Simulation summary

C5Si (space group P-3m1) was studied in PBEsol, where its transverse speed of sound in a polycrystal equals 9.379 km/s and its elastic Debye temperature equals 1589 K.
orthorhombic ZrMoSi₂ (space group Pmm2) was studied in LDA, where its transverse speed of sound in a polycrystal equals 3.208 km/s and its elastic Debye temperature equals 426.1 K.
Within PBE, trigonal MgCo₂O₃ (space group P3m1) (remark: not the ground state) is found to have a transverse speed of sound in a polycrystal of 2.454 km/s and an elastic Debye temperature of 363.2 K.
Within PBE, orthorhombic CsGeClI₂ (space group Pmmm) is found to have a transverse speed of sound in a polycrystal of 1.479 km/s and an elastic Debye temperature of 144.4 K.
monoclinic SnZnTe₂ (space group Cm) was studied in PBE, where its transverse speed of sound in a polycrystal equals 1.594 km/s and its elastic Debye temperature equals 171.0 K.
hexagonal diamond Si (space group P6₃/mmc) was studied in PET-OMAD-S (machine-learned potential), where its transverse speed of sound in a polycrystal equals 4.625 km/s and its elastic Debye temperature equals 563.3 K. Experimentally, Si (cubic, Fd-3m) has a transverse speed of sound of 5.344 km/s (0 K). Experimentally, Si (diamond type, Fd-3m) has a Debye temperature of 625 K.
Within PET-OMat-S (machine-learned potential), wurtzite GaAs (space group P6₃mc) is found to have a transverse speed of sound in a polycrystal of 2.741 km/s and an elastic Debye temperature of 314.2 K. As measured, GaAs (F-43m) has a transverse speed of sound of 3.35 km/s (300 K). As measured, GaAs (cubic, F-43m) has a Debye temperature of 344 K.
Within PBEsol, wurtzite LiBr (space group P6₃mc) is found to have a transverse speed of sound in a polycrystal of 1.427 km/s and an elastic Debye temperature of 164.8 K. Experimentally, LiBr (rock salt, Fm-3m) has a transverse speed of sound of 2.059 km/s (300 K, Hill average of single-crystal elastic constants, ultrasonic pulse) and a Debye temperature of 250.6 K (295 K, from elastic constants, Hill average of room-temperature elastic constants).
Within LDA, orthorhombic NaK₃H₄ (space group Pmmm) is found to have a transverse speed of sound in a polycrystal of 2.893 km/s and an elastic Debye temperature of 358.2 K.
NbAg (space group Cmmm) was studied in PBEsol, where its transverse speed of sound in a polycrystal equals 2.153 km/s and its elastic Debye temperature equals 281.5 K.
Within PBE, calcite-type VBO3 (space group R-3c) is found to have a transverse speed of sound in a polycrystal of 4.841 km/s and an elastic Debye temperature of 769.7 K.
orthorhombic ZrGeO₄ (space group Cmmm) was studied in PBEsol, where its transverse speed of sound in a polycrystal equals 4.395 km/s and its elastic Debye temperature equals 654.1 K.